DFT results

formula	case	functional	spin density integrated over the atom's Voronoi cell [electrons]
m-hafnia	tantalum–nitrogen defect pair (Ta_Hf–N_O), charge -1, spin 1/2, on the O site with 4 Hf at a mean 2.20 Å, about C1 symmetry, nucleus: Hf with 6 O at 2.05 to 2.26 Å and 1 N at 2.12 Å, 3.34 Å from the atom with the most spin	DD-PBE0 on HSE06 geometries	0.012